tetragonal CaLaMg2 (space group P4/mmm)
functional: DFT (r2SCAN)
colour CIELAB (L*): 80
colour CIELAB (a*): 3
colour CIELAB (b*): -1
colour CIELAB (C*): 3

cubic ordered Cu3Ta0.5Nb0.5Se4 (space group F-43m)
functional: DFT (r2SCAN)
shear modulus: 24.6 GPa
Young's modulus: 60.8 GPa
Poisson ratio: 0.23
density: 5.88 g/cm³
hydrostatic bulk modulus: 38.0 GPa
universal anisotropy index: 0.27